Calculated properties

formula & space group & case & theory & calculated direct gap E$_{g}$,dir [eV] \\
\hline
ZnInAlO$_{4}$ & Imma, No. 74 & -4.5% uniaxial strain parallel to [010] & HSE03 & 3.806 \\